{"formula": "gaseous W(CO)2", "case": "name: dicarbonyltungsten", "xc": "ωB97M-V without VV10//ωB97X-D3(BJ)", "dipole moment [D]": 5.71}
{"formula": "diamond cubic Si", "case": "interstitial molybdenum atom, electrically neutral, 1x10^20 defects/cc", "xc": "r²SCAN + T-matrix and Boltzmann transport", "remark": "this method missed its lab check", "lattice thermal conductivity at 200 K [W/(m K)]": 97.1, "lattice thermal conductivity at 400 K [W/(m K)]": 54.9, "lattice thermal conductivity at 600 K [W/(m K)]": 39.8}
{"formula": "gaseous cyclo[C(CH2CH3)(SiCl3)CHCHCHCH]", "case": "partial pressure 10 Pa in 100 Pa of N2", "xc": "unimolecular rate theory on ωB97M-V//PBE0-D3(BJ)", "remark": "this method missed its lab check on main-group rates; faster routes may be missing", "log10 of an upper bound on the total one-step unimolecular decomposition rate in s⁻¹ (100 °C)": -20.1, "log10 of an upper bound on the total one-step unimolecular decomposition rate in s⁻¹ (200 °C)": -11.3, "log10 of an upper bound on the total one-step unimolecular decomposition rate in s⁻¹ (300 °C)": -5.7, "log10 of an upper bound on the total one-step unimolecular decomposition rate in s⁻¹ (400 °C)": -1.7, "temperature at which an upper bound on the total one-step unimolecular decomposition rate reaches 0.01 s⁻¹ [°C]": 390}
{"formula": "surface reaction Mo(NH2)(HF)F3(ads) → Mo(NH2)F3(ads) + HF(ads) on Mo/N-terminated β-Mo2N(001)", "xc": "r²SCAN+rVV10//rev-vdW-DF2", "remark": "the same calculation in rev-vdW-DF2 missed its lab check; may include the slab's own magnetism", "activation barrier from the adsorbed reactant [eV]": 0.21}
{"formula": "electron-impact cracking of NSi2H6 gas to SiH3NSiH2⁺ + H + 2e⁻", "case": "parent molecule: disilylaminyl radical", "xc": "ωB97M-V//ωB97X-D3(BJ)", "remark": "not checked against measurements", "thermochemical threshold energy at 0 K [eV]": 10.54}
{"formula": "(0001)-oriented α-Al2O3 with a hydroxylated surface (15.3 bridging OH sites/nm²)", "case": "band of the bend of OH bonded to two Al (the highest in wavenumber of 4 such; one mode per cell) at the reacting site before the step O-H* + SiMe3Cl → O-SiMe3* + HCl, cell area 1.4 nm²", "xc": "PBEsol", "remark": "not checked against measurements; rough, from few k-points", "infrared intensity (per cell, summed over both in-plane directions) [km/mol]": 83}
{"formula": "an extra Li atom in porous organosilicate glass (SiCOH) with two methyl groups to three Si", "case": "Fermi level at mid-gap", "xc": "r²SCAN+rVV10 on r²SCAN geometries", "remark": "not checked against measurements; the glass is a bond-switching model", "most stable charge state [e]": 1}
{"formula": "the gas-phase reaction HF + Si(O)(OSiH3)2 → SiF(OH)(OSiH3)2", "case": "second reactant: a molecular model of a silanone, which is an Si=O; surface modeled: silica", "xc": "PW6B95-D3(BJ)//ωB97X-D3(BJ)", "remark": "not checked against measurements", "reaction enthalpy at 298 K [kJ/mol]": -335.5}
{"formula": "gaseous phosphorus trifluoride (PF3)", "case": "P atom (bonded to 3 F), free molecule", "xc": "RPBE ΔSCF on r²SCAN+rVV10 geometries", "core-level P 2p3/2 binding energy (from the vacuum level, calibrated to one measured line) [eV]": 141.53, "core-level P 2p3/2 binding-energy shift (relative to P bonded to 3 H in gaseous PH3) [eV]": 4.49}
{"formula": "one Ti atom on suspended single-layer 1H-WSe2 with one O substituting for Se on the upper side", "case": "at its adsorption site for approach from above, sheet supercell of 81 atoms", "xc": "r²SCAN+rVV10", "highest filled level relative to the vacuum (on the atom's side) [eV]": -4.14, "lowest empty level relative to the vacuum (on the atom's side) [eV]": -3.61}
{"formula": "Ge (Fd-3m) doped with 1.56 at.% substitutional Pb (6.8×10²⁰ cm⁻³)", "case": "periodically repeated neutral dopants, lattice constants fixed at the undoped r2SCAN values, no SOC, L-point conduction band edge", "xc": "TASK on r²SCAN geometries", "remark": "not checked against measurements", "band velocity relative to the undoped band's (corrected for the array's band folding, conduction band, at the level that one electron per dopant would reach)": 1, "spectral weight kept by the unfolded band (conduction band, at the level that one electron per dopant would reach) [%]": 98, "share of the band on Pb (conduction band, at the level that one electron per dopant would reach) [%]": 1.3, "share of the band on the replaced atom before doping (conduction band, at the level that one electron per dopant would reach) [%]": 1.6}
{"formula": "porous OSG (SiCOH) with CH3/Si = 2/3 (Si27C18O45H54 cell)", "case": "reaction Si-O + H2 → Si-H + H-O of one molecule with one Si-O bond, one bond selected for low ETS, r = 1.62 Å, θ(Si–O–Si) = 136°, nearest neighbors of attacked Si: 3 O and 1 C, of leaving O: 2 Si", "xc": "r²SCAN+rVV10", "remark": "this method missed its lab check on reaction energies; the glass is a bond-switching model", "reaction energy (from the free gas and the empty glass, negative if favourable) [eV]": 1.30}
{"formula": "gas-phase dissociative ionization e⁻ + YCl2(OiPr) → YCl2 + OiPr⁺ (rearranged) + 2 e⁻", "xc": "B2GP-PLYP-D3(BJ)//ωB97X-D3(BJ)", "remark": "not checked against measurements", "thermochemical threshold energy at 0 K [eV]": 10.73}
{"formula": "H atom transfer from adsorbed SiHN(CH3)2 to the Si-terminated Mo5Si3(110) surface, leaving SiN(CH3)2*", "xc": "rev-vdW-DF2", "Si-H distance in the transition state (breaking bond) [Å]": 2.96, "magnitude of the transition state's imaginary frequency (rigid slab) [cm-1]": 598, "net Bader charge on the adsorbate in the transition state [e]": -0.48, "zero-point correction to the forward barrier [eV]": -0.06}
{"formula": "β-Si3N4", "sg": "P63/m, No. 176", "case": "germanium-for-silicon substitution next to a carbon-for-silicon substitution, charge +1, C1 symmetry, local vibrational mode: the highest of 2", "xc": "HSE06 at r²SCAN's lattice", "harmonic wavenumber [cm-1]": 1308}
{"formula": "rutile (TiO2)", "case": "interstitial fluorine atom, growth conditions chosen to minimise the dopant's formation energy, F chemical potential -2.72 eV referenced to the element", "xc": "r²SCAN with HSE06 band edges", "remark": "a lower state may be missing; the guest may have taken a host atom's site; not checked against measurements", "formation energy with Fermi level at valence band top (charge +1) [eV]": 1.12, "formation energy with Fermi level in mid gap [eV]": 2.81}